Calculated properties

Task: estimate the optB88-vdW//r2SCAN+rVV10 result for H2 adsorbed on SiOCH-like methylated a-SiO2 (2.8 Si-CH3/nm², 1.4 OH/nm²) after MoCl5 has reacted with surface O-H to give surface O-MoCl4 and release HCl (1.45 nm² supercell) (remark: not checked against measurements; one patch of a glass that a learned potential made; the reference surface relaxed to a lower form; the slab may have a lower form).
Answer: molecular adsorption energy (negative if bound) -0.04 eV